Computed values

Crystal & Symmetry & System & Method & Remark & Result \\
\hline
tetragonal K$_{2}$Fe$_{4}$Zn$_{2}$O$_{7}$ & P4$_{2}$/mnm, no. 136 & - & PBE+U & - & calculated E$_{g}$ sampled on the k-grid (possibly larger than the full-zone gap, set to 0 when less than 0.1 eV) 1.06 eV \\
tetragonal Co$_{2}$Ag & P4/mmm, no. 123 & - & WC & doubtful: it includes the strain energy of another functional's geometry & formation energy per atom 1.32 eV per atom \\
hexagonal RuPt & P$\bar{6}$m2, no. 187 & +1.5% biaxial strain in the (11-20) plane & PET-OMat-S (machine-learned potential) & - & energy relative to the unstrained structure 8.264 meV per atom; average in-plane stress (σ$_{xx}$ + σ$_{yy}$)/2 (tensile > 0) 6.052 GPa \\
thiospinel Co$_{3}$S$_{4}$ & - & +1.5% biaxial strain in the (001) plane & GGA-PBEsol & - & D(E) averaged from about 0.4 eV below to about 0.4 eV above E$_{F}$ 0.611 states/eV per atom; energy relative to the unstrained structure 4.080 meV per atom; average in-plane stress (σ$_{xx}$ + σ$_{yy}$)/2 (tensile > 0) 3.226 GPa \\